Ge5Si7 (P3m1, No. 156), -0.5% biaxial strain in the (10-10) plane by GFN1-xTB (tight binding) -> strain-induced change in total energy 0.566 meV atom⁻¹, direction-averaged in-plane stress σip (positive for tension) -0.786 GPa
L10 PdZn, +2% uniaxial strain along [100] by MACE-MPA-0 (machine-learned potential) -> strain-induced change in total energy 1.030 meV atom⁻¹, uniaxial stress (tension positive) 0.903 GPa
zinc-blende AlP, +2% biaxial strain in the (111) plane by PET-OMat-S (machine-learned potential) -> strain-induced change in total energy 9.361 meV atom⁻¹, direction-averaged in-plane stress σip (positive for tension) 3.481 GPa
TaNbP2 (Imm2), +1% uniaxial strain along [100], other dimensions held by MACE-MPA-0 (machine-learned potential) -> strain-induced change in total energy 1.823 meV atom⁻¹, uniaxial stress (tension positive) 3.717 GPa
Y2Sc2InN5 (I4/mmm), -1.6% biaxial strain in the (001) plane by DFT (PBEsol) -> strain-induced change in total energy 8.164 meV atom⁻¹, direction-averaged in-plane stress σip (positive for tension) -6.507 GPa
YScN2 (C2/m), +3% biaxial strain in the (001) plane by PET-MAD-S 1.6+D3(BJ) (machine-learned potential) -> strain-induced change in total energy 26.00 meV atom⁻¹, direction-averaged in-plane stress σip (positive for tension) 10.10 GPa
Cd2SSe (Pm, No. 6), -1.5% uniaxial strain along [100], other dimensions held by PET-MAD-S 1.6 (machine-learned potential) -> strain-induced change in total energy 1.471 meV atom⁻¹, uniaxial stress (tension positive) -1.164 GPa
Co2RhNiP2 (P-62m), +2% uniaxial strain along [0001] by MACE-MPA-0 (machine-learned potential) -> strain-induced change in total energy 1.913 meV atom⁻¹, uniaxial stress (tension positive) 2.778 GPa
Pb8PdZn (C222, No. 21), +1.6% biaxial strain in the (010) plane by DFT (PBEsol) -> strain-induced change in total energy 2.517 meV atom⁻¹, direction-averaged in-plane stress σip (positive for tension) 0.808 GPa
rock-salt NiO, +2% biaxial strain in the (001) plane by r2SCAN meta-GGA (remark: not the ground state; doubtful) -> strain-induced change in total energy 8.732 meV atom⁻¹, direction-averaged in-plane stress σip (positive for tension) 7.504 GPa
AlGaIn2O6 (P-6m2, No. 187), +1% biaxial strain in the (0001) plane by r2SCAN meta-GGA -> strain-induced change in total energy 2.143 meV atom⁻¹, direction-averaged in-plane stress σip (positive for tension) 3.105 GPa
diopside (CaMgSi2O6) (C2/c), +1.5% uniaxial strain along [010] by DFT (PBE) -> strain-induced change in total energy 1.013 meV atom⁻¹, uniaxial stress (tension positive) 1.932 GPa
Ge6Si3Sn (Cm, No. 8), +1.2% uniaxial strain along [100] by DFT (PBEsol) -> strain-induced change in total energy 1.395 meV atom⁻¹, uniaxial stress (tension positive) 1.617 GPa
C54-Si2Ti, +2% uniaxial strain along [010] by PET-OMat-S (machine-learned potential) -> strain-induced change in total energy 4.004 meV atom⁻¹, uniaxial stress (tension positive) 4.505 GPa
MoTe2, sheet, -1.5% biaxial strain in its plane by MACE-MPA-0 (machine-learned potential) -> strain-induced change in total energy 4.889 meV atom⁻¹, average in-plane stress (tensile positive) -1.474 N/m
SrZn2Ge2 (I4/mmm), -2% uniaxial strain along [100] by SevenNet-l3i5 (machine-learned potential) -> strain-induced change in total energy 1.300 meV atom⁻¹, uniaxial stress (tension positive) -0.996 GPa
CdCl2 (R-3m), +3% shear strain between [1-100] and [0001] by rev-vdW-DF2 -> strain-induced change in total energy 0.458 meV atom⁻¹, shear stress component 0.178 GPa
B2NP (P3m1, No. 156), +2% biaxial strain in the (11-20) plane by PET-MAD-S 1.6 (machine-learned potential) -> strain-induced change in total energy 10.74 meV atom⁻¹, direction-averaged in-plane stress σip (positive for tension) 9.430 GPa
Fe3Au3O8 (R32), -3% biaxial strain in the (0001) plane, other dimensions held by DFT (PBE) (remark: doubtful) -> strain-induced change in total energy 23.85 meV atom⁻¹
Bi3Sn3Th2 (R-3m, No. 166), -1.5% uniaxial strain along [0001] by r2SCAN meta-GGA -> strain-induced change in total energy 1.470 meV atom⁻¹, uniaxial stress (tension positive) -1.176 GPa
YLuO3 (P3m1), +3.6% biaxial strain in the (0001) plane by revTPSS -> strain-induced change in total energy 27.66 meV atom⁻¹, direction-averaged in-plane stress σip (positive for tension) 9.034 GPa
Hg2STe (R3m, No. 160), +1.5% uniaxial strain along [11-20], other dimensions held by Stillinger-Weber (force field) -> strain-induced change in total energy 1.381 meV atom⁻¹, uniaxial stress (tension positive) 1.075 GPa
ZrTiO4 (I-4m2), +2.4% uniaxial strain along [110] by DFT (PBEsol) -> strain-induced change in total energy 3.028 meV atom⁻¹, uniaxial stress (tension positive) 3.294 GPa
CdSe2Zn (P3m1, No. 156), -3% uniaxial strain along [1-100], other dimensions held by Stillinger-Weber (force field) -> strain-induced change in total energy 7.997 meV atom⁻¹, uniaxial stress (tension positive) -3.386 GPa
Zn2SeTe (P2), -1.2% biaxial strain in the (100) plane by DFT (PBEsol) -> strain-induced change in total energy 2.328 meV atom⁻¹, direction-averaged in-plane stress σip (positive for tension) -1.399 GPa
SnSiO4 (Cmmm), +1% biaxial strain in the (010) plane, other dimensions held by SevenNet-l3i5 (machine-learned potential) -> strain-induced change in total energy 4.202 meV atom⁻¹, direction-averaged in-plane stress σip (positive for tension) 6.482 GPa
MoSSe, sheet, +1% biaxial strain in its plane by GFN1-xTB (tight binding) -> strain-induced change in total energy 1.963 meV atom⁻¹, average in-plane stress (tensile positive) 0.971 N/m
Co4Fe5Pd (P4/mmm, No. 123), +1% biaxial strain in the (001) plane, other dimensions held by DFT (PBEsol) (remark: doubtful) -> strain-induced change in total energy 2.874 meV atom⁻¹
Ba2HfP4Zr (P4mm, No. 99), +2% biaxial strain in the (001) plane, other dimensions held by DFT (PBEsol) -> strain-induced change in total energy 10.95 meV atom⁻¹, direction-averaged in-plane stress σip (positive for tension) 3.101 GPa
MgO4Zn3 (P3m1, No. 156), +1% biaxial strain in the (0001) plane by rigid-ion Morse (force field) -> strain-induced change in total energy 1.162 meV atom⁻¹, direction-averaged in-plane stress σip (positive for tension) 1.545 GPa
Ag5CuSn2 (Pmm2, No. 25), -2% biaxial strain in the (100) plane by PET-OMAD-S (machine-learned potential) -> strain-induced change in total energy 5.256 meV atom⁻¹, direction-averaged in-plane stress σip (positive for tension) -2.692 GPa
FeCoB (Ima2), -2% biaxial strain in the (001) plane by PET-OMat-S (machine-learned potential) -> strain-induced change in total energy 9.755 meV atom⁻¹, direction-averaged in-plane stress σip (positive for tension) -8.811 GPa